Calculated properties

crystal  symmetry  functional  theoretical onset above band gap [eV]  onset of direct absorption at 10 per μm [eV]  direct absorption at 589 nm [per μm]  efficiency of an ideal solar cell 0.5 μm thick by direct absorption [%]
Na2AgCeCl8  P-1  r²SCAN+rVV10 shifted to the HSE06 gap  0.03  1.65  4.6  24.2
Li₃GaP₂  Ibam, No. 72  r²SCAN shifted to the HSE06 gap  1.32  2.86  0.56  7.8
KTl(SeH)₂  I4/m, No. 87  r²SCAN shifted to the HSE06 gap  0.38  3.35  0.00  6.9
C₁₃H₂₂SSi₂  P1̄, No. 2  r²SCAN+rVV10 shifted to the HSE06 gap  0.05  2.96  0.00  4.7
InHfIrO6  P42nm  r²SCAN shifted to the HSE06 gap  0.06  2.24  4.2  24.8
Cs2NiBr5  I4mm  r²SCAN+U+rVV10 shifted to the HSE06 gap  0.13  1.08  2.1  24.3
Rb₂RuCl₅F  I4mm, No. 107  r²SCAN+rVV10 shifted to the HSE06 gap  1.23  3.31  0.014  2.3
Cs2PaTeI5  I4mm  r²SCAN shifted to the HSE06 gap+SOC  0.23  2.99  2.2  20.8